First-principles data

LaYMg2Co4 (Pmm2)
functional: DFT-r2SCAN
enthalpy of formation: -0.06 eV/atom

GaLiSiO₄ (I4̄)
functional: DFT-r2SCAN
enthalpy of formation: -2.57 eV/atom

Hf-Nb-Mo compound HfNbMo (P4₁22)
functional: DFT-PBE
enthalpy of formation: -0.09 eV/atom

CaY3H5 (P4/nmm)
functional: DFT-PBE
enthalpy of formation: -0.57 eV/atom

Na3MoCl6 (P63/mcm)
functional: r2SCAN+rVV10
enthalpy of formation: -1.78 eV/atom

ReRuBr₂Cl₄ (C2/m)
functional: r2SCAN+rVV10
enthalpy of formation: -0.67 eV/atom

O3-type FeNaO₂
functional: r2SCANh
enthalpy of formation: -1.85 eV/atom
observed: formation enthalpy = -698 kJ/mol (trigonal, 298 K)

copper nickel oxide (Cu₄NiO₅) (C2/m)
functional: DFT-r2SCAN
enthalpy of formation: -0.75 eV/atom

CeFe8Ni4 (I4/mmm)
functional: DFT-r2SCAN
enthalpy of formation: -0.08 eV/atom

Lu2Hf4O11 (Cm)
functional: DFT-r2SCAN
enthalpy of formation: -3.80 eV/atom

Mg-Mn-Ni compound MgMn₃Ni₄ (Im3̄m)
functional: DFT-r2SCAN
enthalpy of formation: -0.25 eV/atom

Li5SbS4 (P21/m)
functional: DFT-r2SCAN
enthalpy of formation: -1.20 eV/atom